With DD-r²SCANH with spin-orbit coupling, we obtain for hexagonal antiperovskite Ba3SbN in P63/mmc an excess of the smallest direct bandgap over the fundamental bandgap at the DD-r2SCANH level of 0.00 eV.
With DD-r²SCANH with spin-orbit coupling, we obtain for monoclinic BaBr6CsSc in P21 an excess of the smallest direct bandgap over the fundamental bandgap at the DD-r2SCANH level of 0.00 eV.
Calculations on Cs2HfCl6 in Fm-3m with DD-r²SCANH with spin-orbit coupling yield an excess of the smallest direct bandgap over the fundamental bandgap at the DD-r2SCANH level of 0.00 eV.
Calculations on orthorhombic Cl3PbTl in Cmcm with DD-r²SCANH with spin-orbit coupling yield an excess of the smallest direct bandgap over the fundamental bandgap at the DD-r2SCANH level of 0.20 eV.